optB88-vdW//rev-vdW-DF2 predicts that the surface reaction Al(CH$_3$)$_2$(ads) + MoO$_2$Cl$_2$(ads) → Al(CH$_3$)$_2$Cl(ads) + MoO$_2$Cl(ads) on Mo(110) (remark: this method puts whole depositions too far uphill) has a ΔE of reaction with adsorbates at infinite separation of 0.01 eV. optB88-vdW//rev-vdW-DF2 gives the elementary step C$_2$H$_5$* → C$_2$H$_4$* + H* on the N-terminated (10$\bar{1}$1) surface of ε-phase TaN (remark: the same calculation in rev-vdW-DF2 missed its lab check) an activation energy from the adsorbed reactant of 0.37 eV. RPBE//rev-vdW-DF2 gives the surface step C$_2$H$_2$* + O* → CHC* + OH* on the (10$\bar{1}$1) face of ruthenium an E$_a$ relative to separately adsorbed reactants of 1.36 eV. PBEsol on rescaled r2SCAN geometries gives a self-supporting film (orientation (110), thickness 5.06 nm) of Cu in Fm$\bar{3}$m (40-atomic-layer-thick film) (remark: not checked against measurements) an energy per atom relative to the bulk crystal at 0 K of 0.052 eV/atom and an energy relative to bulk, normalised to the nominal surface area (T = 0 K) of 1.87 J/m². rev-vdW-DF2 on r2SCAN+rVV10 geometries gives the reaction Si-N + HF → Si-F + H-N of one molecule with one Si-N bond in non-crystalline SiCN hydrogenated to 21 at.% H (cell formula Si$_{46}$N$_{32}$C$_{26}$H$_{28}$) (attack at Si bearing 2 N and 2 C, one 1.73 Å bond chosen as representative, leaving N attached to 3 Si with its other bonds 121° and 122° from it) (remark: barely checked against measurements; the glass is a bond-switching model; this glass's gap and easiest reactions may be those of defects; probably about 0.2 eV too low, to judge by coupled cluster on molecules; the highest of 2 saddles; the attacked bond doesn't fully break) a saddle-point energy (isolated molecule + pristine glass taken as zero) of 1.05 eV and a reaction barrier measured from the molecule's most stable state beside the bond of 1.36 eV. HSE06 (partly with r2SCAN force constants) + T-matrix and Boltzmann transport predicts that a Cl$_{O}$ center in monoclinic Ga$_2$O$_3$ (+1 charged defects at 1 × 10²⁶ m⁻³, on the 3-coordinated O site linking two Ga-centered octahedra, ignoring scattering by free electrons and holes) (remark: the same calculation in r2SCAN missed its lab check on dopants that give free carriers; the defect's scattering is probably a little low; the longest shear waves are probably too slow) has a mode-averaged phonon-defect scattering rate at 1 THz with only the interatomic force constants (IFCs) perturbed of 0.16 ns⁻¹. HSE06 on r2SCAN+rVV10 geometries predicts that the 180° domain wall on (010) in polar orthorhombic (Pca21) HfO2 (with the tetragonal pattern reversed and the polar layers in register, which is locally Pbca) (remark: not checked against measurements) has a computed VBM–CBM gap (of a single domain, on the supercell's k-mesh) of 6.12 eV, a computed VBM–CBM gap (with the walls, on the supercell's k-mesh) of 6.02 eV, a valence-band offset relative to a single domain of -0.01 eV and a ΔE$_c$ relative to a single domain of -0.10 eV. DFT-HSE06 predicts that Cl on O's site in amorphous Ga-Zn oxide (Ga:Zn = 1:2) (at an O site originally bonded to Zn at 1.90 Å, Zn at 1.92 Å, Zn at 1.95 Å, Zn at 2.04 Å) (remark: a learned potential made the glass; not checked against measurements; one site in one model; includes a lasting rearrangement of the glass) has an E$_{CBM}$ - E(+1/−1) of -0.43 eV. LAK on r2SCAN geometries predicts that a Ga atom (bonded to 4 O; 3.49 Å from the defect) at interstitial H (charge +1; as a hydroxyl; nearest metals In at 2.6 Å, In at 2.7 Å, Zn at 2.9 Å, In at 3.2 Å and In at 3.3 Å) in amorphous In-Ga-Zn oxide (In:Ga:Zn = 4:2:3) (remark: such values missed their lab check; a learned potential made the glass) has a C_Q(⁷¹Ga) of 16.7 MHz. a collision-limit estimate on ωB97M-V//PBE0-D3(BJ) predicts that the gas-phase reaction Ga(OAc)3 → Ga(OAc)2 + OAc (remark: not checked against measurements) has an upper-limit estimate of log10(k$_∞$ / s⁻¹) at T = 200 °C of -29.7, an upper-limit estimate of log10(k$_∞$ / s⁻¹) at T = 300 °C of -21.0 and an upper-limit estimate of log10(k$_∞$ / s⁻¹) at T = 400 °C of -14.9. DFT-HSE06 gives a N$_{i}$ center in diamond cubic Si in Fd$\bar{3}$m (charge 0, spin 1/2, about Cs symmetry, nucleus: Si with 1 N at 1.78 Å and 4 Si at 2.33 to 2.65 Å, 2.65 Å from the atom with the most spin) (remark: rough, as it's sensitive to the k-mesh; the isotropic part lacks core polarization) an eigenvalue of A(²⁹Si) closest to zero of -12.3 MHz, a middle principal silicon-29 HFC value by magnitude of -14.6 MHz and a ²⁹Si A-tensor eigenvalue of greatest magnitude of -18.7 MHz. r2SCAN+rVV10 gives the band of the Ge-H stretch of GeH bonded to three Ge (4 modes per cell) on Ge(100)-(2×1), with one SH and one H on each dimer, and every SH on the same side of the row (1.3 nm² cell) (remark: not checked against measurements; this method's intensities are noisy on Si and Ge, and weak ones by twofold or more) a per-cell infrared absorption intensity for light polarized normal to the surface of 44 km/mol.